{"compound": "HfO2(-111) (monoclinic, clean surface)", "system": "F atom (in F5W; bonded to W; 1.9 Å above the adsorbate-free surface's top heavy atom; one of 2 alike) of the adsorbed product of the step WF6 → WF5* + F*, coverage = 0.76/nm2", "method": "r²SCAN ΔSCF on r²SCAN+rVV10 geometries", "remark": "its lab check passed, but had no case like this; the product may have lower forms; less sure, as electrons probably drifted into a level that the hole pulls down", "core-level F 1s binding energy (from the vacuum level of the adsorbate-free surface, calibrated to one measured line) [eV]": 690.57}